Computed values

K2 Li2 P4 Th3 (space group P3m1, no. 156), element: K | PBEsol, harmonic | softest optical mode frequency at q = 0 in GGA-PBEsol (negative if unstable) 25 cm⁻¹ | GGA-PBEsol frequency of the top Gamma-point phonon excluding the LO shift 450 cm⁻¹ | lowest phonon frequency at cell-doubling q-points (PBEsol, negative if imaginary) 4 cm⁻¹ | largest imaginary phonon frequency from PBEsol (shown as negative, 0 if none) 0 cm⁻¹ | maximum lattice vibrational frequency at the PBEsol level 450 cm⁻¹ | ⟨ω_ph⟩ from PBEsol 195 cm⁻¹
Ir1 Li1 Sb1 (space group P4/nmm, no. 129), element: Sb | PBEsol, harmonic | softest optical mode frequency at q = 0 in GGA-PBEsol (negative if unstable) 88 cm⁻¹ | GGA-PBEsol frequency of the top Gamma-point phonon excluding the LO shift 349 cm⁻¹ | lowest phonon frequency at cell-doubling q-points (PBEsol, negative if imaginary) 13 cm⁻¹ | largest imaginary phonon frequency from PBEsol (shown as negative, 0 if none) 0 cm⁻¹ | maximum lattice vibrational frequency at the PBEsol level 349 cm⁻¹ | ⟨ω_ph⟩ from PBEsol 197 cm⁻¹
Au2 Be2 Si1 (space group I4/mmm, no. 139), element: Au | PBEsol, harmonic | softest optical mode frequency at q = 0 in GGA-PBEsol (negative if unstable) 74 cm⁻¹ | GGA-PBEsol frequency of the top Gamma-point phonon excluding the LO shift 510 cm⁻¹ | lowest phonon frequency at cell-doubling q-points (PBEsol, negative if imaginary) -59 cm⁻¹ | largest imaginary phonon frequency from PBEsol (shown as negative, 0 if none) -67 cm⁻¹ | maximum lattice vibrational frequency at the PBEsol level 566 cm⁻¹
CsCl-type ruthenium aluminide, element: Ru | PBEsol, harmonic | softest optical mode frequency at q = 0 in GGA-PBEsol (negative if unstable) 321 cm⁻¹ | GGA-PBEsol frequency of the top Gamma-point phonon excluding the LO shift 321 cm⁻¹ | lowest phonon frequency at cell-doubling q-points (PBEsol, negative if imaginary) 107 cm⁻¹ | largest imaginary phonon frequency from PBEsol (shown as negative, 0 if none) 0 cm⁻¹ | maximum lattice vibrational frequency at the PBEsol level 361 cm⁻¹ | ⟨ω_ph⟩ from PBEsol 238 cm⁻¹
Au4 Pt1 (space group I4/m, no. 87), element: Au | PBEsol, harmonic | softest optical mode frequency at q = 0 in GGA-PBEsol (negative if unstable) 83 cm⁻¹ | GGA-PBEsol frequency of the top Gamma-point phonon excluding the LO shift 145 cm⁻¹ | lowest phonon frequency at cell-doubling q-points (PBEsol, negative if imaginary) 44 cm⁻¹ | largest imaginary phonon frequency from PBEsol (shown as negative, 0 if none) 0 cm⁻¹ | maximum lattice vibrational frequency at the PBEsol level 164 cm⁻¹ | ⟨ω_ph⟩ from PBEsol 99 cm⁻¹
Heusler Pd2HfAl (space group Fm-3m) | PBEsol, harmonic | softest optical mode frequency at q = 0 in GGA-PBEsol (negative if unstable) 76 cm⁻¹ | GGA-PBEsol frequency of the top Gamma-point phonon excluding the LO shift 239 cm⁻¹ | lowest phonon frequency at cell-doubling q-points (PBEsol, negative if imaginary) 34 cm⁻¹ | largest imaginary phonon frequency from PBEsol (shown as negative, 0 if none) 0 cm⁻¹ | maximum lattice vibrational frequency at the PBEsol level 266 cm⁻¹ | ⟨ω_ph⟩ from PBEsol 134 cm⁻¹
Al2 Ge2 Y1 (space group P-3m1, no. 164), element: Ge | PBEsol, harmonic | softest optical mode frequency at q = 0 in GGA-PBEsol (negative if unstable) 112 cm⁻¹ | GGA-PBEsol frequency of the top Gamma-point phonon excluding the LO shift 304 cm⁻¹ | lowest phonon frequency at cell-doubling q-points (PBEsol, negative if imaginary) 66 cm⁻¹ | largest imaginary phonon frequency from PBEsol (shown as negative, 0 if none) 0 cm⁻¹ | maximum lattice vibrational frequency at the PBEsol level 315 cm⁻¹ | ⟨ω_ph⟩ from PBEsol 191 cm⁻¹
Mg6PtCd2 (space group P-62m) | PBEsol, harmonic | softest optical mode frequency at q = 0 in GGA-PBEsol (negative if unstable) 57 cm⁻¹ | GGA-PBEsol frequency of the top Gamma-point phonon excluding the LO shift 266 cm⁻¹ | lowest phonon frequency at cell-doubling q-points (PBEsol, negative if imaginary) -10 cm⁻¹ | maximum lattice vibrational frequency at the PBEsol level 271 cm⁻¹